Calculated properties

- Ir<sub>2</sub>O<sub>3</sub> in R-3c, no. 167: SCAN+rVV10 direction-averaged hole mass m<sub>h</sub> (harmonic mean) 7.187 m_0
- V<sub>2</sub>WO<sub>8</sub> in Cm, no. 8: GGA-PBEsol direction-averaged hole mass m<sub>h</sub> (harmonic mean) 1.843 m_0, Voigt–Reuss–Hill shear modulus 53.04 GPa, VRH Young's modulus 136.1 GPa, ν<sub>VRH</sub> 0.283, v<sub>L</sub> (polycrystal) 5.994 km/s, polycrystalline transverse sound velocity 3.298 km/s